r2SCAN run on CaLu2S4 (Pnma) finished: V_zz(Ca) = -0.69 ×10²¹ V/m², η of the EFG at Ca = 0.67, magnitude of C_Q(Ca) = 0.682 MHz, highest zero-field quadrupole resonance frequency of the Ca nuclei = 0.139 MHz